formula  functional  Pb-O distance (centre to ligand) [Å]  intrinsic atomic orbital charge on the central Pb [e]  Bader charge on the central Pb [e]
gaseous Pb(OH)  PBE0-D3(BJ)  2.089  0.48  0.61